AgCu2SbSe4 (I-42m) by r2SCAN meta-GGA → length of lattice vector a 5.849 Å, unit cell dimension c 11.30 Å
Hf2ZrSn2Se10 (P-3m1) by r²SCAN+D3(BJ) → length of lattice vector a 3.788 Å, unit cell dimension c 31.08 Å
W4MoGe5Si5 (P1) by r2SCAN meta-GGA → length of lattice vector a 4.622 Å, b lattice parameter 6.531 Å, unit cell dimension c 8.003 Å
BaPt3As (C2/c), palladium atom occupying a platinum lattice site (9-fold site), site fraction 1/18 by r2SCAN meta-GGA → length of lattice vector a 6.393 Å, b lattice parameter 10.78 Å, unit cell dimension c 5.914 Å, mean dopant–nearest-neighbour distance 2.484 Å, volumetric strain based on volume per atom -0.019 %
Nb3Ni2 (I4/mmm) by r2SCAN meta-GGA → length of lattice vector a 3.204 Å, unit cell dimension c 14.70 Å, ρ 8.717 g/cm3, average nearest-neighbour interatomic distance 2.658 Å, min. internuclear distance 2.613 Å
Pt7Ni2 (P-31m), iron atom occupying a nickel lattice site, site fraction 1/6 by r2SCAN meta-GGA → length of lattice vector a 4.765 Å, unit cell dimension c 6.679 Å, ⟨d_NN⟩ (dopant site, 12-fold coordination) 2.704 Å, volumetric strain based on volume per atom 0.209 %
Nb by r2SCAN meta-GGA → length of lattice vector a 3.303 Å [measured: a = 3.29 Å (bcc)]
Zr4GeC2As (P-6m2) by r2SCAN meta-GGA → length of lattice vector a 3.419 Å, unit cell dimension c 13.07 Å, ρ 6.730 g/cm3, average nearest-neighbour interatomic distance 2.459 Å, min. internuclear distance 2.336 Å